{"formula": "Cs4Au3", "sg": "No. 220", "xc": "r2SCAN", "average volume per atom [Å³ per atom]": 45.1}
{"formula": "Ag2ZnSnTe4", "sg": "No. 121", "xc": "r²SCAN+rVV10", "magnetic moment per atom [μB per atom]": 0.00}
{"formula": "Y15Pt16AgP16", "sg": "No. 42", "xc": "r2SCAN", "average volume per atom [Å³ per atom]": 18.9}
{"formula": "Sr4CaO5", "sg": "I4/m", "xc": "HSE06", "theoretical direct gap Eg^dir [eV]": 4.98, "ρ [g/cm³]": 4.75, "decomposition energy (negative if stable) [meV per atom]": 18}
{"formula": "LaGaOS2 (101)", "sg": "No. 57", "xc": "r2SCAN", "surface energy σ [J/m²]": 0.69}
{"formula": "Sr16GeSi7O32", "sg": "P1", "xc": "r²SCAN0", "magnetic moment per atom [μB per atom]": 0.00}
{"formula": "VP2O7", "sg": "No. 4", "xc": "r²SCAN+U", "ρ [g/cm³]": 2.97, "decomposition energy (negative if stable) [meV per atom]": -10}
{"formula": "NiRh3", "sg": "P63/mmc", "case": "(10-11) surface", "xc": "r2SCAN", "work function [eV]": 4.74}
{"formula": "GaAl2N3", "sg": "Cm", "case": "(101) surface", "xc": "HSE06, as a correction to r²SCAN+rVV10", "ionisation energy calculated with HSE06 [eV]": 6.60, "HSE06 electron affinity of the most stable surface [eV]": 1.69}
{"formula": "Cu16Cd7PdO32", "sg": "No. 82", "xc": "r²SCAN+U", "ΔHf [eV atom⁻¹]": -0.79}
{"formula": "Ba8Zr3Sb4O24", "sg": "No. 139", "xc": "HSE06", "ΔHf [eV atom⁻¹]": -2.67}
{"formula": "Zr8C2O", "sg": "C2/m", "case": "(111) surface", "xc": "r²SCAN+rVV10", "work function [eV]": 3.36}
{"formula": "Ca16NiSi7O32", "sg": "No. 1", "xc": "r2SCAN", "ρ [g/cm³]": 3.39, "cohesive energy [eV atom⁻¹]": 6.05}
{"formula": "CaSnTeO6", "sg": "P312", "xc": "r²SCAN+U, scaled to measurement", "Mn²⁺ emission energy (r2SCAN+U) [eV]": 2.44}
{"formula": "YNiGa2 (010)", "sg": "No. 63", "case": "spin-restricted", "xc": "r2SCAN", "work function [eV]": 2.84}
{"formula": "Rb3Ag3Bi2", "sg": "No. 166", "xc": "r²SCAN+rVV10", "bulk elastic modulus [GPa]": 20}